Calculated properties

According to r²SCAN+rVV10, polar orthorhombic HfO2 (space group 29) with cation-site La at 6.25% and compensating O vacancies on 1.56% of the O sublattice (coherent with the (001) plane of the polar phase at -2% biaxial strain, in its own most stable orientation, one SQS supercell (Hf30La2O63)) has a mean qB(La) of 2.13 e, a mean qB(Hf) of 2.72 e and a mean qB(O) of -1.36 e.